Calculated properties

DFT (PBE) predicts that the (110) surface of RuFe2Ni [P4/mmm] (4.2 Å film) has a surface energy of 2.0 J/m².
SevenNet-l3i5 (machine-learned potential) gives the ordered ZrSi0.5Ge0.5(0 1 0) surface [P2_1/m] (film 5.8 angstroms in thickness) a surface energy of 1.5 J/m².
MS2 gives the (10-10) surface of wurtzite AlN [P63mc] (10.9 Å film) (remark: doubtful: it includes the strain energy of another functional's geometry) a surface energy of 2.3 J/m².
PET-MAD-S 1.6 (machine-learned potential) predicts that the zinc-blende aluminum arsenide(1 1 0) surface (film 6.0 angstroms in thickness) has a surface energy of 0.9 J/m².
DFT (PBEsol) predicts that the Ga2AlN3(0 1 0) surface [Imm2] (film 14.2 angstroms in thickness) has a surface energy of 2.0 J/m².
DFT (LDA) gives the (100) surface of Ir3Ni2 [C2/m] (7.5 Å film) (remark: doubtful: it includes the strain energy of another functional's geometry) a surface energy of 3.6 J/m².
CHGNet 0.3.0 (machine-learned potential) gives the (001) surface of V4GaS8 [F-43m] (4.8 Å film) a surface energy of 0.2 J/m².
DFT (PBE) gives the RuNiAl2(1 1 0) surface [P4/mmm] (film 12.6 angstroms in thickness) (remark: doubtful: it includes the strain energy of another functional's geometry) a surface energy of 1.9 J/m².
DFT (PBE) predicts that the (11-20) surface of In2Al3AsSb4 [R3m] (4.4 Å film) has a surface energy of 0.3 J/m².
DFT (r2SCAN) predicts that the cotunnite-type calcium hydride(0 1 0) surface (film 8.9 angstroms in thickness) has a surface energy of 0.7 J/m².
DFT (PBE) predicts that the Sc2Nb2AuAg(0 1 0) surface [Cm] (film 6.1 angstroms in thickness) has a surface energy of 1.4 J/m².
DFT (LDA) gives the LiNbO3-type lithium tantalate(11-20) surface (film 5.1 angstroms in thickness) a surface energy of 1.4 J/m².